Computed values

According to PBE, ScAlN$_2$ (I4$_1$/amd, No. 141) (under 9 GPa pressure) has an enthalpy with the P4/mmm phase taken as zero of -63.53 meV per atom.